Computed values

Within SevenNet-0 (machine-learned potential), monoclinic GaScY₂C₂O₂ (P2/m, #10) is found to have a V/N of 15.0 Å3/atom.
Within r²SCAN+rVV10, an isolated sheet of rhombohedral scandium monochloride (R3̄m, #166) (2-layer) is found to have a theoretical electronic band gap of 0.00 eV.
Va_Sn⁰ in cubic Sn₂Ti₆O (Fm3̄m, #225) (36-site supercell) was studied in SG4, where its DOS near EF (about ±0.4 eV) equals 1.028 states/eV per atom.
monoclinic Ni₆PtCo₂Fe₃ (Pm, #6) was studied in r²SCAN, where its magnetic moment equals 1.41 μ_B/atom.
Within PET-OMAD-S (machine-learned potential), monoclinic BiSc₂SbS₄ (C2, #5) (remark: doubtful: the cell and its end members may not have kept one structure) is found to have an energy relative to the composition-weighted average of ScBiS₂ and ScSbS₂ in their C2/c forms of -1.854 meV/atom.
Within GGA-PBEsol, Va_Cu⁰ (site 1 of 2) in tetragonal Cu₃SrO₄ (P4/mmm, #123) (32-site supercell) (remark: doubtful) is found to have a net spin magnetic moment per cell of 0.687 Bohr magnetons.
Within PET-MAD-S 1.6 (machine-learned potential), the (010) face of monoclinic Y₄N₂STe₂ (C2/m, #12) (film thickness 7.9 Å) is found to have a surface formation energy of 1.00 J m⁻².
The (100) face of monoclinic HgPb₂S₃ (C2/m, #12) (film thickness 6.0 Å) was studied in LDA (remark: doubtful: the gap is so narrow that the bands may be crossed or inverted), where its theoretical Eg^dir equals 0.162 eV.
Within MACE-MPA-0 (machine-learned potential), Si substituting for C in LaRu2Zn2C (P4/mmm) (1 in 4) is found to have an energy of substitution of -0.62 eV.
As_O in rhombohedral WRb₃O₃F₃ (R3, #146) (substituted fraction x = 1/9) was studied in HSE, where its theoretical HOMO-LUMO gap equals 1.345 eV, its net spin magnetic moment per cell equals 1 Bohr magnetons and its largest atomic spin magnetic moment equals 0.460 Bohr magnetons.
Se substituting for S (site 1 of 2) in AuAgS4 (P2/c) (1 in 16) was studied in r²SCAN, where its a-axis lattice constant equals 8.068 Å, its b equals 4.258 Å, its lattice constant c equals 8.694 Å, its average distance from the impurity site to its closest neighbour equals 2.220 Å and its relative change in volume per atom equals 0.982 %.
Va_Au⁰ (site 3 of 3) in tetragonal AgAu₄La₂Ge₃ (P4̄m2, #115) (30-site supercell) was studied in HSE, where its DOS near EF (about ±0.4 eV) equals 0.332 states/eV per atom.
rhombohedral ZnSrC₂O₆ (R3̄, #148) was studied in HSE, where its a-axis lattice constant equals 4.910 Å and its lattice constant c equals 16.80 Å.
Within PBEsol+D3, In_Hg (site 2 of 2) in trigonal Zn₃Hg₂MgTe₆ (P3m1, #156) (substituted fraction x = 1/8) is found to have a theoretical width of the largest electronic gap close to EF of 0.373 eV and a theoretical HOMO-LUMO gap of 0.000 eV.
Within HSE, Va_Cl⁰ (4-fold site) in tetragonal CoTl₃Cl₅ (I4/mcm, #140) (36-site supercell) (remark: doubtful: the cell's symmetry or starting geometry may have kept it from a lower structure) is found to have a theoretical width of the largest electronic gap close to EF of 3.401 eV, a largest atomic spin magnetic moment of 2.525 Bohr magnetons and a theoretical HOMO-LUMO gap of 0.000 eV.
Within LDA, Fe_Mn in monoclinic In₂MnS₂Se₂ (Cm, #8) (substituted fraction x = 1/4) is found to have a DOS near EF (about ±0.4 eV) of 0.264 states/eV per atom, a spin polarization near the Fermi level of 38.91 %, a net spin magnetic moment per cell of 0.600 Bohr magnetons and a largest atomic spin magnetic moment of 4.317 Bohr magnetons.